Simulation summary

We ran PBEsol on Li3Al2GaO6 (C2/m) and found that its hole mass (harmonic mean over directions) is 1.320 m_e, its shear modulus (Hill average) is 97.55 GPa, its Young's modulus (Hill average) is 238.6 GPa, its highest zone-centre vibration of the computed cell is 659.6 cm⁻¹, its energy of mixing from LiAlO2 and LiGaO2 in the R-3m structure is 7.549 meV/atom and its Poisson's ratio (Hill average) is 0.223. When an ultrathin sheet of boron monoarsenide (P3m1) (2L) is calculated with PW91 (remark: doubtful), the hole mass (harmonic mean over directions) is 0.352 m_e. We ran PBE+D3(BJ) on Cs4SnPbCl12 (P4/mmm) (remark: doubtful) and found that its hole mass (harmonic mean over directions) is 1.719 m_e. We ran rev-vdW-DF2 on PtP2SnSe6 (C2) and found that its hole mass (harmonic mean over directions) is 1.967 m_e. We ran PBEsol on SrCaSnPbO6 (I-4) (remark: doubtful) and found that its hole mass (harmonic mean over directions) is 1.711 m_e. We ran PBE+D3(BJ) on an ultrathin sheet of Mo2SSe2Te (P21/m) (2L) and found that its hole mass (harmonic mean over directions) is 1.439 m_e. We ran rev-vdW-DF2 on an ultrathin sheet of molybdic oxide-II (2L) and found that its hole mass (harmonic mean over directions) is 1.194 m_e. When Sc2InGaN4 (Pmm2) is calculated with r²SCAN (remark: doubtful), the hole mass (harmonic mean over directions) is 0.583 m_e. When an ultrathin sheet of boron nitride (P-6m2) (2L) is calculated with GLLB-SC, the hole mass (harmonic mean over directions) is 2.210 m_e. We ran AM05 on RbCdBr3 (Pm-3m) (remark: doubtful) and found that its hole mass (harmonic mean over directions) is 1.202 m_e. When CdZn3S3Se (R3m) is calculated with r2SCAN+rVV10, the hole mass (harmonic mean over directions) is 0.404 m_e. When HfSnCl8 (P2) is calculated with PBE+D3(BJ) (remark: doubtful), the hole mass (harmonic mean over directions) is 2.502 m_e.